Calculations on a freestanding 0.68 nm thick membrane with (112) surface orientation, made of niobium monoarsenide [No. 109] (6 atomic layers, unlike faces with the top one Nb-terminated, with 3.2 Cl atoms/nm² adsorbed in an ordered layer on the top face) with PBEsol on rescaled r²SCAN geometries (remark: not checked against measurements) yield an E_ads per Cl atom (vs. ½ Cl2, negative = exothermic, ZPE excluded) of -3.29 eV.